First-principles data

DFT-PBEsol run on GdNiIn2 [Cmcm] finished: magnetic moment per atom = 1.82 μB/atom
DFT (r2SCAN) run on Sc4AsSe3 [Cmmm] finished: average volume per atom = 20.6 Å^3/atom
BEEF-vdW run on Mg4CuPdGe2 [P-6m2], -1% uniaxial strain along [1-100] finished: calculated VBM–CBM gap = 0.00 eV
TPSSh run on InAlPAs [Pmm2] finished: calculated minimum direct band gap = 1.784 eV
r2SCAN+D3(BJ) run on SbB2NAs2 [Imm2] finished: a-axis lattice constant = 2.843 Å, b-axis lattice constant = 3.314 Å, unit cell dimension c = 19.21 Å, ρ_calc = 5.636 g/cm³, average nearest-neighbor distance = 1.948 Å, distance from boron to the closest atom in its first coordination shell = 1.621 Å
LDA (VWN) run on MoAl12 [Im-3] finished: D(E) averaged from about 0.4 eV below to about 0.4 eV above EF = 0.339 states/eV per atom
MACE-MPA-0 (machine-learned potential) run on LaCuSbS [R-3m] finished: lowest q = 0 optical phonon frequency ν_opt (minus sign if imaginary) = -37.23 cm^-1
AM05 run on PbHg4Te5 [I-4m2] finished: harmonic average of the effective mass of holes over crystal directions = 0.153 m₀